Calculated properties

r2SCAN+rVV10 gives Hg5Te4Se (space group R3m) a transmittance of daylight through a film 10 nm thick of 37 %, a plasmonic quality −ε1/ε2 at 1064 nm of 0.00, a reflectance at 1064 nm of 34 % and a contrast of the reflectance between polarisations at 1064 nm of 0 points.

r2SCAN+U predicts that Li5MnF8 (space group Cmmm) has a lowest optical vibration at Γ of 47 cm⁻¹.

HSE06 hybrid DFT predicts that HgCdS2 (space group Pna21) has a formation energy of -0.51 eV/atom.

r2SCAN meta-GGA gives D019 Mn3Ge a volume of 13.7 Å³/atom.

r2SCAN+U predicts that LiBaCu4V3O13 (space group P21/m) has a net magnetic moment of 0.00 μB/atom.

r2SCAN, with independent particles predicts that ThCo2Sn2 (space group P4/nmm) has a film's extinction coefficient k at 365 nm of 2.31 and a film's refractive index n at 365 nm of 2.68.

r2SCAN meta-GGA predicts that the Mg7SiN6(121) surface (space group Ibam) has a surface energy of 1.64 J/m2.

r2SCAN's bands fitted to HSE06's (with spin-orbit coupling) gives Sr3P4 (space group Fdd2) (temperature: 600, bands: hse06, doping: 19) a band gap of the bands used, in HSE06 with spin-orbit coupling, negative for an overlap of 1.49 eV.

HSE06 hybrid DFT gives Ga2GeSe (space group I-42d) a theoretical band gap of 1.28 eV.

r2SCAN meta-GGA predicts that InGaSe3 (space group P61) has a net magnetic moment of 0.00 μB/atom.

r2SCAN meta-GGA gives TlGaTe2 (space group I4/mcm) a formation energy of -0.46 eV/atom.

r2SCAN+U predicts that double perovskite Ba2MnWO6 has a volume of 13.9 Å³/atom.

r2SCAN+rVV10 predicts that MgSn2O5 (space group Cmcm) has a shear modulus of 66 GPa and a Young's modulus of 174 GPa.

r2SCAN+rVV10 gives the (010) surface of Y2GaS (space group Cmcm) a surface energy of 0.91 J/m2.

DFT (PBEsol) predicts that the orthorhombic MgGeN2(210) surface (space group Pna21) (remark: may be polar) has a surface energy of 1.94 J/m2.

r2SCAN+D4 gives LaZrRh (space group P4/nmm) a density of 7.52 g/cm³, an energy above competing phases of -17 meV/atom and a states at Fermi level of 0.96 per eV per atom.